Formula	Space group	System	Method	n at 589 nm (for ħω < direct E_g)	Birefringence Δn at 589 nm for a photon energy below the direct gap
Ca₂HfO₄	P2₁/c	gap: HSE06, wavelength: 589, thickness: 500	r²SCAN+rVV10 with independent particles and HSE06's gap, at 589 nm	1.91	0.035